With DFT (LDA), we obtain for GaAlNSb in P3m1 a density of states within about 0.2 eV of the Fermi level of 0.264 states/eV per atom.
With DFT-PBEsol, we obtain for ordered Ge0.25Si0.75 in P2/m (biaxially strained by +1.6% in the (001) plane) an energy relative to the unstrained cell of 6.202 meV/atom and a mean in-plane stress, positive in tension of 2.993 GPa.
Calculations on FePt2Ni4 in R-3m (biaxially strained by -2.4% in the (0001) plane) with DFT (LDA) yield a net moment of 0.8 μB per atom.
With DFT (LDA), we obtain for PtAgNiAl in Pmmm an energy of formation of -0.4 eV per atom.
With PET-OMat-S (machine-learned potential), we obtain for a two-dimensional crystal of YTe2I2 (remark: without LO-TO splitting) a top optical phonon of 215 cm⁻¹.
With PBE+D3(BJ), we obtain for Mg2PCl in R3m (remark: without LO-TO splitting) a top optical phonon of 406 cm⁻¹.
With DFT-PBEsol, we obtain for ZrCuSi2 in P4/nmm a density of 5.785 g/cm³, a mean distance to the nearest neighbour of 2.529 Å, a lattice constant a of 3.679 Å, a lattice constant c of 8.946 Å and a mean distance from the Si site to its first shell of neighbours of 2.598 Å.
With EAM (force field), we obtain for hcp aluminum (relaxed from hcp) a bulk modulus of 66 GPa. Experimentally, Al (Fm-3m) has a bulk modulus of 70 GPa.
Calculations on RuWO5 in I4mm with r²SCAN+rVV10 yield a calculated band gap of 0.0 eV.
Calculations on orthorhombic nickel germanide (uniaxial strain ε = +1.6% along [100]) with PW91 yield a density of states within about 0.2 eV of the Fermi level of 0.270 states/eV per atom.
With DFT-PBEsol, we obtain for K2SeO in P63mc a calculated band gap of 0.8 eV.
With HSE06@PBE, we obtain for a two-dimensional crystal of Bi2S3 (bismuth sulfide) an ionization potential of 6.4 eV.
With DFT (LDA), we obtain for Cs2Ni3P2I2 in Fmm2 (at 0.5 GPa) a hole mass (harmonic mean over directions) of 3.065 m_e.
With DFT (LDA), we obtain for ordered Ga0.5Al0.5P in R3m a bulk modulus of 89 GPa.
With DFT-PBE, we obtain for TiMn5Sn2 in Amm2 (biaxially strained by -1.5% in the (100) plane) (remark: doubtful) a calculated band gap of 0.0 eV.
Calculations on ordered WSe1.75S0.25 in Cm ([001]–[010] shear strain: +1.5%) with PBE+D3(BJ) yield a mean distance to the nearest neighbour of 2.500 Å, a shortest distance from Se to its first shell of neighbours of 2.527 Å and a longest distance from Se to its first shell of neighbours of 2.545 Å.